{"formula": "Cs2IrTe3O12", "sg": "C2/m", "case": "at 300 K", "xc": "r2SCAN", "intragranular κ_lat along the a axis (grain size 100 nm) [W m⁻¹ K⁻¹]": 2.2, "single-grain lattice thermal conductivity κl (b axis, 100 nm grain) [W m⁻¹ K⁻¹]": 2.6, "c-axis κph within one 100 nm crystallite [W m⁻¹ K⁻¹]": 2.4}
{"formula": "CuZn2(PO4)2", "sg": "P-1", "case": "at 600 K", "xc": "r2SCAN", "intragranular κ_lat along the a axis (grain size 100 nm) [W m⁻¹ K⁻¹]": 3.3, "single-grain lattice thermal conductivity κl (b axis, 100 nm grain) [W m⁻¹ K⁻¹]": 2.7, "c-axis κph within one 100 nm crystallite [W m⁻¹ K⁻¹]": 2.3}
{"formula": "cubic Mn₄P₆N₁₂S", "sg": "I4̄3m", "xc": "r2SCAN", "volume per atom [Å3/atom]": 12.5}
{"formula": "cubic perovskite AgNbO₃", "case": "mobile electrons", "xc": "HSE06 + spin-orbit coupling", "peak relaxation-time-normalized power factor at room temperature [×10¹⁰ W/(m K² s)]": 30, "peak relaxation-time-normalized power factor at 600 K [×10¹⁰ W/(m K² s)]": 73, "peak relaxation-time-normalized power factor at 900 K [×10¹⁰ W/(m K² s)]": 110}